First-principles data

When cleavage through a sheet of Ag on Cu sites in the (111) plane of Cu in Fm-3m (2.01 Ag per nm² or 1 per 9 primitive cells of the plane, neutral cell, cut between atomic planes 2.06 Å apart) is calculated with RPBE on rescaled r2SCAN geometries (remark: the same calculation in r2SCAN missed its lab check), the E_seg per Ag atom (bulk → relaxed cleavage surface, negative values weaken cohesion) is -0.48 eV and the relative change in relaxed work of separation with respect to the pure crystal is -6.6 %.